First-principles data

* RuFe3C4 in No. 146, +1.12% shear deformation between [11-20] and [1-100]: DFT (PBE) calculated min. direct gap 0.491 eV
* InGa2Al3N6 in Cm: DFT (PBEsol) calculated min. direct gap 2.401 eV